Simulation summary

Compound & Symmetry & Functional & Remark & Formation energy from the elements [eV per atom] \\
\hline
Ba2PdCuP2 & P-6m2 & HSE06 hybrid DFT & - & -0.98 \\
SrMgZnSi2 & I-4m2 & DFT (PBEsol) & - & -0.34 \\
Si$_2$CGe & P6$_3$mc & DFT-LDA & - & 0.36 \\
scandium rhodium indium silicide Sc$_3$RhIn$_3$Si$_2$ & P$\bar{6}$2m & PET-OMAD-S (machine-learned potential) & - & -0.63 \\
SrMgPCl & P3m1 & DFT (PBEsol) & - & -1.46 \\
TmAgTe2 & P-421m & DFT (PBEsol) & - & -0.80 \\
BaAg$_2$SnS$_2$Se$_2$ & C2 & PET-OMAD-S (machine-learned potential) & - & -0.74 \\
LaNiGe & I41md & SCAN+rVV10 & doubtful: it includes the strain energy of another functional's geometry & -0.79 \\